Calculated properties

## Sc6Ag5Sn (Immm, no. 71), (001) surface, 21.7 Å thick film
vdW-DF2 results
work function: 4.0 eV

## Ti6PtTe2 (P-62m, no. 189), (10-10) surface, 18.7 Å thick film
DFT (PBEsol) results
density of states within about 0.2 eV of the Fermi level: 1.135 states/eV per atom

## Y2ScAlN4 (C2/m, no. 12), (010) surface, 8.1 Å thick film
HSEsol results
calculated band gap: 1.6 eV

## Fr2TlRhF6 (Fm-3m), (110) surface, 9.8 Å film
DFT (PBEsol) results
calculated band gap: 1.1 eV